Relaxed structures from a DFT study of the reaction Al(CH3)2Cl* → Al(CH3)2* + Cl* on Al-terminated Al3Ta(110) precovered with 15.1 F per nm²

They can include metastable forms and reference structures, such as a clean host or a free molecule. Learned potentials proposed many of the starting structures, and made any amorphous part.

A slab (Al66F21Ta18), relaxed in rev-vdW-DF2 with the first 48 atoms held:
105
Lattice="10.8783 0 0 -2.7196 12.8247 0 0 0 27.5" pbc="T T F"
Al 1.36 2.138 6
Al 4.079 2.138 6
Al 6.799 2.138 6
Al 9.518 2.138 6
Al -1.36 6.412 6
Al 1.36 6.412 6
Al 4.079 6.412 6
Al 6.799 6.412 6
Al -1.36 10.687 6
Al 1.36 10.687 6
Al 4.079 10.687 6
Al 6.799 10.687 6
Al 0 0 7.36
Ta 2.72 0 7.36
Al 5.439 0 7.36
Ta 8.159 0 7.36
Ta 0 4.275 7.36
Al 2.72 4.275 7.36
Ta 5.439 4.275 7.36
Al 8.159 4.275 7.36
Al 0 8.55 7.36
Ta 2.72 8.55 7.36
Al 5.439 8.55 7.36
Ta 8.159 8.55 7.36
Al 1.36 2.138 8.72
Al 4.079 2.138 8.72
Al 6.799 2.138 8.72
Al 9.518 2.138 8.72
Al -1.36 6.412 8.72
Al 1.36 6.412 8.72
Al 4.079 6.412 8.72
Al 6.799 6.412 8.72
Al -1.36 10.687 8.72
Al 1.36 10.687 8.72
Al 4.079 10.687 8.72
Al 6.799 10.687 8.72
Ta 0 0 10.079
Al 2.72 0 10.079
Ta 5.439 0 10.079
Al 8.159 0 10.079
Al 0 4.275 10.079
Ta 2.72 4.275 10.079
Al 5.439 4.275 10.079
Ta 8.159 4.275 10.079
Ta 0 8.55 10.079
Al 2.72 8.55 10.079
Ta 5.439 8.55 10.079
Al 8.159 8.55 10.079
Al 4.119 2.108 11.44
Al 1.355 6.405 11.424
Al 1.368 10.677 11.439
Al 1.384 2.137 11.479
Al 6.833 2.122 11.454
Al 9.53 2.163 11.548
Al 4.08 6.354 11.485
Al 9.507 6.436 11.519
Al -1.368 10.702 11.501
Al 6.801 10.693 11.491
Al 6.824 6.4 11.581
Al 4.091 10.683 11.618
Ta 8.225 0.029 12.711
Ta 5.493 4.196 12.723
Ta 0.031 4.329 12.695
Ta 8.138 8.595 12.672
Al 2.748 4.241 12.796
Al 5.391 8.39 12.771
Ta 2.727 8.475 12.773
Ta 0.012 12.82 12.757
Al 0.021 0.042 12.861
Al 8.202 4.249 12.932
Al 0.075 8.475 12.875
Al 2.773 12.77 12.9
Al 3.985 2.078 14.185
Al 6.785 2.117 14.249
Al 1.386 6.346 14.186
F -1.249 8.679 14.15
Al 1.369 10.688 14.164
F 0.588 3.015 14.366
F 7.049 9.298 14.379
F 4.721 5.209 14.659
Al 6.541 11.089 14.727
Al 3.966 6.943 14.904
Al 1.395 1.544 14.972
Al 6.64 5.49 15.039
Al 3.658 9.606 15.007
Al -0.972 11.681 14.974
Al 9.102 0.965 15.09
Al -1.044 5.311 15.059
F 8.283 6.277 15.229
F 5.353 1.75 15.376
F 5.792 7.077 15.399
F 8.3 11.054 15.441
F 0.077 6.684 15.476
F 2.803 2.5 15.585
F 2.578 6.019 15.606
F 5.185 10.258 15.629
F 0.115 10.423 15.6
F 2.604 10.909 15.612
F 7.941 2.159 15.724
F -0.239 1.434 15.867
F 6.287 12.354 16.149
F 1.805 0.148 16.212
F 3.716 8.259 16.215
F 9.847 4.329 16.406
F 6.58 4.582 16.436
